Simulation summary

| Compound | Symmetry | Method | Average bond length from Ni to its 10 closest atoms [angstrom] | Average bond length from Pt to its 10 closest atoms [angstrom] |
|---|---|---|---|---|
| Zn2PtNi3La4 | Cm | GGA-PBEsol | 2.862 | 2.906 |